Calculated properties

PBEsol predicts that Zr3VN (Cmcm) (on the lattice of Zr3AlN) has a DOS near E_F (about ±0.2 eV) of 0.847 states/eV per atom, a near-E_F spin polarization of 3.70 % and a max. atomic spin moment m_s of 1.709 Bohr magnetons.
r2SCAN predicts that Nb2TiC3 (P-3m1) has a DOS near E_F (about ±0.2 eV) of 0.324 states/eV per atom.